When tungsten tetraboride (WB4) (space group No. 194) is calculated with HSE, the formation energy per atom is -0.2 eV/atom. When TiHf4AlC2 (space group P-6m2) is calculated with r²SCAN+SOC, the formation energy per atom is -0.7 eV/atom. When In3N2P (space group P31m) is calculated with r²SCAN, the formation energy per atom is -0.1 eV/atom. When CaCo2SiGa (space group No. 107) is calculated with HSE, the formation energy per atom is -0.2 eV/atom. We ran WC on NaLaTe2 (space group No. 160) (remark: doubtful: it includes the strain energy of another functional's geometry) and found that its formation energy per atom is -1.3 eV/atom. We ran HSE on In2Al5As6Sb (space group No. 160) (remark: doubtful: it includes the strain energy of another functional's geometry) and found that its formation energy per atom is -0.5 eV/atom. When HfZr4TiSn2 (space group C2/m) is calculated with GAM, the formation energy per atom is -0.3 eV/atom. In experiments on AgInSe2 (I-42d), the formation enthalpy is -241.8 kJ/mol. We ran HSE on CuAu-ordered silver indium diselenide and found that its formation energy per atom is -0.5 eV/atom. We ran r²SCAN on Co5Li (space group No. 123) and found that its formation energy per atom is 0.1 eV/atom. When MoAgGa2 (space group No. 123) is calculated with vdW-DF3-opt1, the formation energy per atom is 0.0 eV/atom. We ran GGA-PBEsol on Ge5SSe3Te (space group I4mm) and found that its formation energy per atom is -0.2 eV/atom. When HfW2N (space group No. 65) is calculated with BLYP, the formation energy per atom is -0.3 eV/atom. We ran r²SCAN+SOC on LuScIn (space group No. 129) and found that its formation energy per atom is -0.4 eV/atom. We ran HSE on Pb2Cd3S3Te2 (space group R3m) and found that its formation energy per atom is -0.5 eV/atom. We ran PET-OMat-S (machine-learned potential) on In8NP7 (space group P-4m2) and found that its formation energy per atom is -0.2 eV/atom. We ran GGA-PBEsol on Cs2TaSCl5 (space group No. 107) and found that its formation energy per atom is -1.7 eV/atom. We ran GGA-PBEsol on Hg2Tl4Cl3F (space group C222) and found that its formation energy per atom is -0.8 eV/atom. When Mg2Zn3S2SeTe2 (space group No. 8) is calculated with r²SCAN, the formation energy per atom is -1.0 eV/atom. We ran r²SCAN+SOC on Ta5Ru (space group No. 65) (remark: doubtful: it includes the strain energy of another functional's geometry) and found that its formation energy per atom is -0.2 eV/atom. When Sr2YLuAg2Se6 (space group No. 8) is calculated with optB88-vdW (remark: doubtful: it includes the strain energy of another functional's geometry), the formation energy per atom is -1.6 eV/atom. When Nb2RuCo (space group P4/mmm) is calculated with HSE, the formation energy per atom is 0.0 eV/atom. When GdSiO (space group No. 12) is calculated with HSE, the formation energy per atom is -2.2 eV/atom. When W2SiGe (space group No. 65) is calculated with rSCAN, the formation energy per atom is 0.4 eV/atom. When Na2InSbI3Br3 (space group No. 1) is calculated with MS2 (remark: doubtful: it includes the strain energy of another functional's geometry), the formation energy per atom is -1.0 eV/atom. When Hf3SnS8 (space group No. 3) is calculated with TPSS (remark: doubtful: it includes the strain energy of another functional's geometry), the formation energy per atom is -1.2 eV/atom. We ran BEEF-vdW on LaSc2NO2 (space group P-3m1) and found that its formation energy per atom is -2.6 eV/atom. When iodyl fluoride (IO2F) (space group No. 9) is calculated with HSE06+D3(BJ) (remark: doubtful: it relaxed to a cell whose proportions differ from the given one's by over 8%), the formation energy per atom is -0.7 eV/atom. We ran r²SCAN on Ag2Bi2O2SSe (space group No. 99) (remark: doubtful: it includes the strain energy of another functional's geometry) and found that its formation energy per atom is -0.7 eV/atom. We ran rVV10 on Sr2CdI6 (space group No. 12) and found that its formation energy per atom is -1.7 eV/atom. When Au2NiIn (space group No. 139) is calculated with RPA@r²SCAN (remark: doubtful: it includes the strain energy of another functional's geometry), the formation energy per atom is -0.1 eV/atom. When Y4SnGe3 (space group No. 8) is calculated with HSE, the formation energy per atom is -0.9 eV/atom. When InAlS2 (space group No. 2) is calculated with GGA-PBEsol, the formation energy per atom is -0.8 eV/atom.